- AcAg2BSe3S in P1: AM05 (remark: doubtful: it includes the strain energy of another functional's geometry) ΔH_mix relative to AcAg₂BS₄ (I222) and AcAg₂BSe₄ (I222) 3.518 meV atom⁻¹
- AcAg₂BSe₂S₂ in C2, #5: AM05 (remark: doubtful: it includes the strain energy of another functional's geometry) ΔH_mix relative to AcAg₂BS₄ (I222) and AcAg₂BSe₄ (I222) 4.140 meV atom⁻¹